Simulation summary

| crystal | symmetry | case | theory | remark | ²⁹Si isotropic hf coupling (Axx + Ayy + Azz)/3 [MHz] | ²⁹Si anisotropic hyperfine parameter b (with A∥ = a + 2b) [MHz] |
|---|---|---|---|---|---|---|
| diamond cubic Si | Fd-3m | Ge on Si's site next to interstitial H, charge 0, spin 1/2, about C3v symmetry, nucleus: Si with 4 Si at 2.34 to 2.36 Å, 5.66 Å from the atom with the most spin, mean of 3 alike | HSE | this charge is never the stable one; probably depends on the cell's size; the isotropic part lacks core polarization | -30.4 | -0.99 |